DFT results

Mo2S3Te in Imm2 | DFT (LDA) | computed minimum vertical band gap 0.664 eV
TiGeO4 in Cmmm | optB88-vdW | computed minimum vertical band gap 1.153 eV
SnGeO4 in Pmn21, (001)-plane biaxial strain: -0.8% | DFT-PBE | computed minimum vertical band gap 0.772 eV
GeSiN2O in P21, (010)-plane biaxial strain: -1.5% | HSE06@PBE | computed minimum vertical band gap 5.645 eV